Formula; Symmetry; System; Functional; Remark; Result
(10-10) IrScY surface; P-62m; thickness t = 18.3 Å; vdW-DF-C09; doubtful: it includes the strain energy of another functional's geometry; surface energy 1.6 J/m2
Ir3Sn; P4/mmm; -; r2SCAN; -; "density 18.59 g/cm³; mean distance to the nearest neighbour 2.800 Å; mean distance from Sn to its 8 nearest neighbours 2.800 Å"
Ag2CuSn; Pmmn; (100) surface, 4.6 Å film; PBEsol; -; work function 4.5 eV
(100) Ga2Co2Sr surface; I4/mmm; thickness t = 8.3 Å; mBEEF; doubtful; "density of states within about 0.2 eV of the Fermi level 0.523 states/eV per atom; spin polarisation near the Fermi level -24.90 %"
Mo4Zr4Si3Ge; Pm; -; HSE06; -; density of states within about 0.4 eV of the Fermi level 0.349 states/eV per atom
Mg2BeRh5B2; P4/mbm; C substituting for B, 1 in 8; optPBE-vdW; -; substitution energy 1.7 eV
(100) SnCs2Br4I2 surface; I4/mmm; thickness t = 7.9 Å; GAM; -; electron affinity 4.7 eV
GeSi2; Pm; neutral vacant silicon site (Va_Si) (site 1 of 8), 24-atom host supercell; r2SCAN; -; "mean outward shift of the defect site's first shell of neighbours -0.038 Å; largest shift of a host atom 0.338 Å"
InAgRbCl6; C2; neutral interstitial indium (In_i), 27-atom supercell, elemental reference states; PET-MAD-S 1.6 (machine-learned potential); -; formation energy -5.1 eV
Cu4AgF8; C2/m; neutral vacant fluorine site (Va_F) (site 2 of 3), 26-atom supercell, elemental reference states; r2SCAN+rVV10; doubtful: it includes the strain energy of another functional's geometry; formation energy 3.8 eV
ZrPbSc2O6; Pmn2_1; neutral vacant zirconium site (Va_Zr), 40-atom supercell, elemental reference states; PBEsol; -; formation energy 10.7 eV
(110) VTiC surface; I4_1md; thickness t = 8.5 Å; mBEEF; doubtful: it includes the strain energy of another functional's geometry; surface energy 2.1 J/m2